## wurtzite GaN [P63mc], Fe on Ga's site next to P on N's site, charge +1, spin 2, about C3v symmetry, nucleus: Ga with 4 N at 1.94 to 1.99 Å, 4.76 Å from the atom with the most spin
HSE06 results
remark: may be spin-contaminated; the isotropic part lacks core polarization
smallest-magnitude principal value of the ⁶⁹Ga hyperfine tensor: 0.36 MHz
⁶⁹Ga principal hyperfine coupling constant (second largest in magnitude): 0.36 MHz
gallium-69 hyperfine parameter along the principal axis of strongest coupling: 1.80 MHz

## amorphous In-Ga-Zn oxide (In:Ga:Zn = 1:2:1), O atom (bonded to 3 In and 1 Ga; to 2 In and 1 Ga without the defect; 3.59 Å from the defect) at an O vacancy (charge 0; the missing O was bonded to 2 In, 1 Ga and 1 Zn; nearest metals Zn at 1.7 Å, In at 2.1 Å, In at 2.1 Å, Ga at 2.5 Å and In at 3.3 Å)
r2SCAN results
remark: such values missed their lab check; a learned potential made the glass
¹⁷O quadrupole coupling constant (C_Q): -2.78 MHz
η (EFG): 0.55

## shorted capacitor of polar (Pca21) Hf0.5Zr0.5O2 (001) on Ti-ended TiN(111) and under Nb-ended NbN(111), 8 cation planes thick, ordered alloy, rock-salt TiN and rock-salt NbN strained to fit the film, abrupt single-domain model, polarization counted from cubic fluorite, polarized toward the top interface, at the interface that the polarization points toward
r²SCAN+rVV10 results
remark: not checked against measurements; an electrode reconstructed; the film reconstructed here
density of atomic contacts across the interface between film-side Zr and electrode-side Nb: 12.6 per nm²
shortest Zr(film)–Nb(electrode) distance: 2.96 Å
average contact length d_avg from zirconium in the film to niobium in the electrode: 3.22 Å

## c-silicon, substitutional bismuth neighboring substitutional carbon, charge 0, spin 1/2, about C3v symmetry, nucleus: Si with 4 Si at 2.35 to 2.36 Å, 5.6 Å from the atom with the most spin, mean of 3 alike
PBEsol on HSE06 geometries results
remark: the isotropic part lacks core polarization
²⁹Si Fermi contact term: -20.3 MHz
anisotropic ²⁹Si hyperfine constant b (A∥ = a + 2b): -0.58 MHz

## co-substituted antipolar Pbca-HfO2 with Gd at a cation fraction of 12.5% and F at an anion fraction of 6.25%, relaxed lattice parameters and positions (zero stress), one Hf28Gd4O60F4 SQS, no configurational averaging
r²SCAN+rVV10 results
average effective coordination number of F: 2.8
mean bond length of fluorine atoms: 2.231 Å

## AlH adsorbed on Al/Cu-terminated η2-CuAl(001) (axes b < c < a)
rev-vdW-DF2 results
q_Bader(ads): -0.29 e
adsorption-induced work function shift Δφ for a surface area of 1.23 nm² per adsorbate: 0.17 eV
largest harmonic frequency of the adsorbed species: 1207 cm-1

## ordered Hf0.5Zr0.5O2 [Pc, monoclinic], carbon-for-oxygen substitution neighboring a gallium-for-hafnium substitution, polar orthorhombic phase, Hf and Zr in alternate (001) planes, charge -3, on the O site with 2 Hf at 2.12 to 2.24 Å and 2 Zr at 2.15 to 2.26 Å, atom: C with 1 Ga at 1.94 Å, 2 Zr at 2.15 to 2.19 Å and 1 Hf at 2.18 Å, part of the defect
HSE06 ΔSCF on r²SCAN geometries results
remark: such values missed their lab check
C 1s core-level binding energy shift relative to substitutional C on the O site in charge state -2: 0.24 eV

## non-crystalline Y2Si2O7, one H2O molecule, single-cell bottleneck, center-to-nearest-atom distance 1.81 Å in the pristine glass, closest approach 1.35 Å between H and O
r²SCAN on r²SCAN+rVV10 geometries results
remark: not checked against measurements; a learned potential made the glass; bonds of the glass change; for the intact gas, which may also react with the glass; the gas reacts beyond the saddle; a lower path may be missing
permeation activation energy E_P (maximum along the most favorable pathway through the glass, measured from the free gas): 2.02 eV
energy barrier for diffusion along the easiest path through the glass (highest point minus lowest-energy site): 2.71 eV

## O-deficient, C-doped monoclinic HfO2 (P21/c), 1.56% of anion sites holding C and 1.56% of O sites empty for charge neutrality, unstrained Hf32CO62 supercell
PBEsol results
mean static k value at fixed strain: 18.2
minimum principal static dielectric constant (clamped, constant strain): 15.5
intermediate principal static dielectric constant at constant strain: 19.0
maximum principal value of the clamped static dielectric tensor (constant strain): 20.3

## bare θ-TaN(0001), ending in Ta, ordered monolayer of the thiol C4H10S (R-SH → RS* + ½ H2, R = butyl), molecules packed at 4.48 per nm², 1 to a cell
rev-vdW-DF2 results
remark: not checked against measurements; the uncoated surface has a lower, rebuilt form
monolayer formation energy per molecule from the uncoated substrate and the vapor (negative values favorable): -3.24 eV
energy change per unit area on reaction of the gas with the uncoated surface (negative if energy is released): -14.5 eV/nm²

## MgO(111) covered with bridging OH at 13.1 per square nanometre, band of the antisymmetric Hf-N stretch of N bonded to two C and Hf (mixed with the rock of CH3 bonded to N; one mode per cell) at the reacting site after the step O-H* + Hf(NMe2)4 → O-Hf(NMe2)3* + HNMe2, 0.9 nm² per periodic cell
PBEsol results
remark: not checked against measurements; the product may have lower forms; rough, from few k-points
infrared intensity per cell, sum of the two in-plane polarizations: 91 km/mol

## amorphous Hf0.5Zr0.5O2 on amorphous SiO2, Si atom (bonded to 4 O at 1.58 to 1.70 Å; 2.3 Å from the defect's centre; 0.9 Å into the amorphous SiO2 from the interface) at interstitial H (charge +1; 1.7 Å into the amorphous SiO2 from the interface) in a stack
HSE06 ΔSCF results
remark: atoms' shifts narrowly missed their lab check; one small model of the interface; the frozen core made Si's shifts 12% too large in test molecules
Si 2p binding energy shift relative to the average inside the defect-free amorphous SiO2: -0.03 eV